Computed values

* Ga6NSb2PAs2 (Pm): PET-OMAD-S (machine-learned potential) (remark: doubtful: the cell and its end members may not have kept one structure) ΔH_mix relative to Ga6NP3As2 (Pm) and Ga6NSb3As2 (Pm) 23.96 meV/atom